Calculated properties

1. Cl3Cs2HfI3 (space group #42): DFT (r2SCAN) formation energy -1.97 eV/atom
2. O8Si3Sn (space group #71), -1.5% uniaxial strain parallel to [100]: DFT (r2SCAN) longest distance from Si to its first shell of neighbours 1.979 Å, mean transverse strain 0.489 %
3. Hf2N4TiZr (space group #12), +1% uniaxial strain parallel to [100]: DFT (r2SCAN) volume 11.3 Å³/atom
4. Ag6O6Se (space group #148): DFT (r2SCAN) volume 13.7 Å³/atom
5. Hg3Te4Zn (space group #25): Stillinger-Weber (force field) energy relative to the I-42m order 1.321 meV/atom
6. C6H4Br2O2S (space group #7), biaxial ε∥ = -1%, (001) plane: rVV10 volume 13.1 Å³/atom
7. Hg2Mg2Sr (space group #139), biaxial ε∥ = +0.8%, (100) plane: DFT-PBEsol density of states within about 0.2 eV of the Fermi level 0.544 states/eV per atom
8. CdSTe2Zn2 (space group #21), (001) biaxial strain, ε∥ = +2%, ε⊥ = 0: hybrid DFT (HSE06) calculated band gap 0.59 eV
9. FeO3Ti (space group #161): optB88-vdW density of states within about 0.2 eV of the Fermi level 0.535 states/eV per atom, spin polarisation near the Fermi level -100 %, largest spin moment on one atom 3.576 μB; vs measured: FeO3Ti (R-3): ordered moment = 4 μB (for Fe, approximate, neutron diffraction)
10. Ba2LaO6Sb (space group #123): DFT-PBEsol formation energy -2.49 eV/atom
11. BMnO3 (space group #167): DFT-PBEsol net magnetic moment 0.80 μB/atom
12. Cd2GeSiN4 (space group I-42m), -1.5% biaxial strain in the (001) plane: DFT (r2SCAN) volume 12.2 Å³/atom
13. Al2IrMn2PtRh2 (space group #115): HSEsol net magnetic moment 1.17 μB/atom
14. C3H6N8O (space group #14), under an applied pressure of 1 GPa: r2SCANh calculated band gap 4.10 eV
15. CdAlPS (space group R3m): DFT (LDA) volume 21.6 Å³/atom
16. BaCu2P2 (space group #129): PET-OMat-S (machine-learned potential) formation energy -0.49 eV/atom